First-principles data

crystal  symmetry  system  functional  remark  local spin population from Voronoi analysis [electrons]
monoclinic HfO2  P21/c  N on O's site next to Sc on Hf's site, charge -1, spin 1/2, on the O site with 4 Hf at a mean 2.20 Å, about C1 symmetry, nucleus: Hf with 6 O at 2.08 to 2.24 Å and 1 N at 2.19 Å, 2.19 Å from the atom with the most spin  r2SCAN on HSE06 geometries  this charge is never the stable one  -0.008